Within vdW-DF3-opt1, Hf2TiTe6 (P-3m1) is found to have a ΔH_f of -0.79 eV/atom.

Within r2SCAN meta-GGA, MgCa2F6 (P-31m) is found to have a ΔH_f of -3.97 eV/atom.

Ti3Pt3Pb2Si (P3m1) was studied in SCAN+rVV10, where its ΔH_f equals -0.90 eV/atom.

Within HSE06 hybrid DFT, Mg4IrAgGe2 (P-6m2) is found to have a ΔH_f of -0.28 eV/atom.

Within DFT (PBEsol), W4MoC4 (I4/m) is found to have a ΔH_f of 0.06 eV/atom.

Within r2SCAN meta-GGA, Pd2InAl (P4/mmm) is found to have a ΔH_f of -0.74 eV/atom.

MoRh (P2_1/m) was studied in HSE06 hybrid DFT (remark: doubtful: it includes the strain energy of another functional's geometry), where its ΔH_f equals -0.22 eV/atom.

Within HSE06+D3(BJ), Bi3SbS4Br4 (P1) is found to have a ΔH_f of -0.71 eV/atom.

InGaAlPTe3 (Cm) was studied in DFT (PBEsol), where its ΔH_f equals -0.30 eV/atom.

Within SevenNet-0 (machine-learned potential), Tl2PtBr5F (I4mm) is found to have a ΔH_f of -0.84 eV/atom.

Within AM05, Mn3Sn (Pm-3m) (remark: not the ground state; doubtful: it includes the strain energy of another functional's geometry) is found to have a ΔH_f of 0.41 eV/atom.

Within HSE06 hybrid DFT, Pb5S4Te (R-3m) is found to have a ΔH_f of -0.54 eV/atom.

Within rMS-RPBEl, Sr2Pd (I4/mmm) is found to have a ΔH_f of -0.32 eV/atom.

MnZn3Te4 (P-42m) was studied in r2SCAN meta-GGA, where its ΔH_f equals -0.57 eV/atom.

LaRhF6 (R-3) was studied in DFT (PBEsol), where its ΔH_f equals -2.77 eV/atom.

Au2CdSnS3Te (Cm) was studied in PBEsol+D3(BJ) (remark: doubtful: it includes the strain energy of another functional's geometry), where its ΔH_f equals -0.16 eV/atom.